Compound & Symmetry & Theory & Calculated least direct gap [eV] & Calculated band gap with spin-orbit coupling [eV] & Density [g/cm³] & Energy above competing phases [meV/atom] \\
\hline
O3 Pa1 Tl1 & Pm$\bar{3}$m, No. 221 & hybrid DFT (HSE06) & 4.19 & 3.88 & 9.65 & -34 \\